DFT results

HSE06//r2SCAN+rVV10 gives the reaction H(g) → H(surface) on initially clean bixbyite In2O3(111) with 6.8 adsorbed H atoms per nm² (1.78 nm² surface cell) (remark: not checked against measurements; a rebuilt layer, which a real surface needn't reach; electrons probably enter the slab's conduction band, so it's sensitive to the cell and method; its electronic state is in doubt) a mean energy of reaction for building up this coverage from zero of -2.54 eV.
r2SCAN+rVV10 gives the reaction 1/2 H2(g) → H(surface) on Cu(100) surface carrying 15.8 adsorbed hydrogen atoms per nm², with no termination before adsorption (1.01 nm² surface cell) (remark: this method missed its lab check; a rebuilt layer, which a real surface needn't reach) a mean energy of reaction for building up this coverage from zero of -0.18 eV and a mean differential reaction energy over the coverage step from 11.8 per nm² to this coverage of 0.01 eV.
RPBE//r2SCAN+rVV10 gives the reaction HF(g) → HF(surface, split or whole) on rearranged form of amorphous InGaZnO4 with OH, after adsorbing 6.9 HF per nm² (1.16 nm² cell) (remark: not checked against measurements; a rebuilt layer, which a real surface needn't reach; one patch of a glass that a learned potential made) a mean energy of reaction for building up this coverage from zero of -0.72 eV and a mean differential reaction energy over the coverage step from 5.2 per nm² to this coverage of -0.66 eV.
HSE06//r2SCAN+rVV10 predicts that the reaction HBr(g) → HBr(surface, split or whole) on initially bare Si(100), with buckled dimers (p(2×2)), after adsorbing 3.4 HBr per nm² (1.18 nm² cell) (remark: r2SCAN+rVV10 missed its lab check on metals) has a mean energy of reaction for building up this coverage from zero of -2.88 eV and a mean differential reaction energy over the coverage step from 1.7 per nm² to this coverage of -2.92 eV.
RPBE//r2SCAN+rVV10 gives the reaction O(surface) + Cl2(g) → 2 Cl(surface) + 1/2 O2(g) on surface obtained from bare rutile SnO2(110) by removing 7.0 O per nm² and incorporating 2 Cl for every O lost (1.29 nm² surface cell) (remark: not checked against measurements; a rebuilt layer, which a real surface needn't reach; sensitive to the slab's thickness) a mean energy of reaction for building up this coverage from zero of 0.34 eV.
r2SCAN+rVV10 gives the reaction HCl(g) → Cl(surface) + 1/2 H2(g) on Mo(110) with 10.7 Cl atoms per nm² coadsorbed with a pre-existing (2×1) half monolayer of O in three-fold hollow sites (1.12 nm² surface cell) (remark: this method missed its lab check; a rebuilt layer, which a real surface needn't reach) a mean energy of reaction for building up this coverage from zero of -0.79 eV.
r2SCAN+rVV10 gives the reaction H2O(g) → O(surface) + H2(g) on initially bare Rh(100), after adsorbing 27.9 O per nm² (1.15 nm² cell) (remark: this method missed its lab check; a rebuilt layer, which a real surface needn't reach; its electronic state is in doubt) a mean energy of reaction for building up this coverage from zero of 0.89 eV.
RPBE//r2SCAN+rVV10 predicts that the reaction 1/2 F2(g) → F(surface) on F-adsorbed monolayer MoS2 at a coverage of 1.4 F nm⁻² (1.40 nm² surface cell) (remark: not checked against measurements) has a mean energy of reaction for building up this coverage from zero of -0.54 eV.